Simulation summary

We ran r²SCAN on the (100) face of Sc5Se4 (scandium selenide) (I4/m) and found that its vacuum work function is 3.0 eV.